Calculated properties

| crystal | system | functional | remark | Ea (from the adsorbed state) [eV] |
|---|---|---|---|---|
| single-silanol-terminated (101) surface of α-cristobalite SiO2 with a hydroxyl density of 4.9 nm⁻² | etch step (*O)3SiF + HCl(g) + NH3(g) → (*O)2SiClF + *OH + NH3(g) (HCl breaking the Si-O back bond, with NH3 as the proton's relay), 1.63 nm² supercell | RPBE//r2SCAN+rVV10 | r2SCAN+rVV10 missed its lab check on barriers; a higher saddle may lie on the way; a proton is already shared or passed in the adsorbed state; the saddle covers only a later part of the step | 2.21 |